Calculations on gaseous GeMe3(dmp) (dmp: 3-dimethylaminopropyl) with PBE0-D3(BJ) yield a dipole moment of the molecule, μ of 0.61 D, a HOMO eigenvalue of -6.20 eV, a calculated HOMO/LUMO gap, ΔE$_H$-L of 5.94 eV, a ZPE of 729.3 kJ/mol, a S° at T = 298 K of 521 J/(mol K) and a strongest infrared absorption peak, harmonic wavenumber of 2935 cm⁻¹.